Computed values

formula  system  method  remark  result
rutile TiO$_2$ with 2 Ti replaced by Al and 1 oxygen vacancy in a supercell of 8 formula units  clamped single-domain crystal at 0 K, lowest-energy atomic arrangement found, optimized at zero stress, space group Cm, referred to ideal rutile axes a ≤ b  GGA-PBEsol  the same calculation in r2SCAN+rVV10 missed its lab check; a lower form of the rutile cell exists; undoped rutile TiO2 comes out much too soft  secant permittivity along c between ±1 MV/cm 75.8; field-induced polarisation along c at 1 MV/cm, stiffer sense 6.19 μC/cm²; stored energy density U for a 1 MV/cm field in the less polarizable sense of the c axis 2.96 J/cm³; polarization change ΔP from 0 to 1 MV/cm along the softer of the ±c directions 7.06 μC/cm²; electrostatic energy density stored under a field of 1 MV/cm applied in the softer sense of the c axis 3.53 J/cm³
anatase-phase TiO$_2$ with 1 In substituted for Ti and 1 H inserted interstitially in a cell of 8 formula units  stress-free monoclinic cell (Cm), most stable ordering examined, axes of the anatase prototype with a ≤ b, constant-strain values for one domain at 0 K  GGA-PBEsol  the same calculation in r2SCAN+rVV10 missed its lab check  differential permittivity along a averaged over fields from −1 to +1 MV/cm 74.9; P(1 MV/cm) − P(0) along a in the stiffer sense 6.53 μC/cm²; W$_{st}$ (1 MV/cm, E ∥ a, stiffer sense) 3.15 J/cm³; change in a-axis polarization from 0 to 1 MV/cm for the field polarity with the larger response 6.56 μC/cm²; stored energy density ∫E dP from 0 to 1 MV/cm along a, in the softer sense 3.13 J/cm³
Ca-doped BaTiO$_3$ perovskite (5 Ca replacing Ba per 8 f.u.)  one quasi-random cell, stress-free, space group Pmm2, pseudocubic axes a ≤ b ≤ c, single domain at 0 K and fixed strain  DFT-LDA  the same calculation in r2SCAN+rVV10 missed its lab check; the perovskite cell's tilts and polarity may come from its cation order; the cell is polar, so this may be a frozen ferroelectric's response  differential permittivity along a averaged over fields from −1 to +1 MV/cm 138; change in a-axis polarization from 0 to 1 MV/cm 12.09 μC/cm²; energy stored per unit volume at 1 MV/cm in the a direction 5.46 J/cm³
Zr-substituted anatase TiO$_2$ (1 Zr on Ti sites per 8 formula units)  0% biaxially strained (001) film, P$\bar{4}$2m structure, axes as in the parent anatase cell, a ≤ b, single-domain fixed-strain response at 0 K  DFT-LDA  the same calculation in r2SCAN+rVV10 missed its lab check  relative permittivity normal to the film between −1 and +1 MV/cm 25.1; induced out-of-plane polarisation at a field of 1 MV/cm 2.13 μC/cm²; out-of-plane W$_{st}$ at 1 MV/cm 1.06 J/cm³
rutile TiO$_2$ with 2 Ti replaced by Sc and 1 oxygen vacancy in a supercell of 8 formula units  lowest arrangement found, (110) film clamped to the lattice of IrO2, space group Imm2, the ideal rutile cell's axes a ≤ b, single domain at 0 K and fixed strain  DFT-LDA  the same calculation in r2SCAN+rVV10 missed its lab check; for one orientation of the dopants; undoped rutile TiO2 comes out much too soft  relative permittivity normal to the film between −1 and +1 MV/cm 21.3; induced OOP polarization at 1 MV/cm (dielectrically stiffer sense) 1.74 μC/cm²; capacitive energy density at 1 MV/cm (E ⊥ film plane, stiffer bias direction) 0.86 J/cm³
Ruddlesden-Popper form of Sr$_2$TiO$_4$  (001) film clamped to the lattice of SrMoO3, space group Fmm2, the ideal Ruddlesden-Popper cell's axes a ≤ b, single domain at 0 K and fixed strain  r2SCAN+rVV10 with PBEsol's Born charges and ε∞  this method missed its lab check; functionals disagree on how polar it is; the cell is polar, so this may be a frozen ferroelectric's response  relative permittivity normal to the film between −1 and +1 MV/cm 17.1; induced out-of-plane polarisation at a field of 1 MV/cm 1.42 μC/cm²; out-of-plane W$_{st}$ at 1 MV/cm 0.72 J/cm³
Ruddlesden-Popper Sr2TiO4 with 2 La for Sr and 2 Al for Ti in 4 formula units  lowest arrangement found, stress-free, space group Pmma, the ideal Ruddlesden-Popper cell's axes a ≤ b, single domain at 0 K and fixed strain  GGA-PBEsol  the same calculation in r2SCAN+rVV10 missed its lab check  large-signal ε$_r$ (E ∥ b, ±1 MV/cm) 33.8; change in polarization along b on applying 1 MV/cm 2.90 μC/cm²; energy-storage density W at E = 1 MV/cm (E ∥ b) 1.44 J/cm³
perovskite compound LaAlO$_3$  (110) film at -2% biaxial strain, space group Imma, pseudocubic axes a ≤ b, single domain at 0 K and fixed strain  r2SCAN+rVV10 with PBEsol's Born charges and ε∞  not checked against measurements  relative permittivity normal to the film between −1 and +1 MV/cm 24.5; induced out-of-plane polarisation at a field of 1 MV/cm 2.08 μC/cm²; out-of-plane W$_{st}$ at 1 MV/cm 1.04 J/cm³
rock-salt-structured MgO with Mg-site Be substitution (6 in 16 f.u.)  one stress-free quasi-random supercell, space group: P1, pseudocubic axes: a ≤ b ≤ c, single domain, temperature: 0 K, strain: fixed  r2SCAN+rVV10 with PBEsol's Born charges and ε∞  not checked against measurements; the rock-salt cell is probably only metastable; the rock-salt cell is far from its ideal form; r2SCAN+rVV10 misses the rise in permittivity seen in real (Be,Mg)O films  large-signal ε$_r$ (E ∥ b, ±1 MV/cm) 11.0; induced polarization along b at 1 MV/cm (stiffer sense) 0.88 μC/cm²; stored energy density U under an electric field of 1 MV/cm in the less polarizable sense along b 0.44 J/cm³; induced polarisation along the b axis at 1 MV/cm (softer polarity) 0.89 μC/cm²; energy stored per unit volume in a 1 MV/cm field along the softer of the ±b directions 0.44 J/cm³
Ruddlesden-Popper Sr2ZrO4  stress-free, space group P42/ncm, the ideal Ruddlesden-Popper cell's axes a ≤ b, single domain at 0 K and fixed strain  DFT-LDA  not checked against measurements  large-signal ε$_r$ (E ∥ b, ±1 MV/cm) 25.2; change in polarization along b on applying 1 MV/cm 2.14 μC/cm²; energy-storage density W at E = 1 MV/cm (E ∥ b) 1.07 J/cm³
perovskite SrTiO3  (110) film clamped to the lattice of BaSnO3, space group Cc, pseudocubic axes a ≤ b, single domain at 0 K and fixed strain  GGA-PBEsol  the same calculation in r2SCAN+rVV10 missed its lab check; the cell is polar, so this may be a frozen ferroelectric's response; omits the quantum motion that keeps real SrTiO3 non-polar  relative permittivity normal to the film between −1 and +1 MV/cm 38.3; induced out-of-plane polarisation at a field of 1 MV/cm 3.30 μC/cm²; out-of-plane W$_{st}$ at 1 MV/cm 1.65 J/cm³
Mg-doped CaTiO$_3$ perovskite (1 Mg replacing Ca per 8 f.u.)  stress-free, space group Pm, pseudocubic axes a ≤ b ≤ c, single domain at 0 K and fixed strain  GGA-PBEsol  the same calculation in r2SCAN+rVV10 missed its lab check; the cell is polar, so this may be a frozen ferroelectric's response; r2SCAN+rVV10 overestimates undoped CaTiO3's permittivity  large-signal ε$_r$ (E ∥ b, ±1 MV/cm) 160; change in polarization along b on applying 1 MV/cm 14.11 μC/cm²; energy-storage density W at E = 1 MV/cm (E ∥ b) 5.99 J/cm³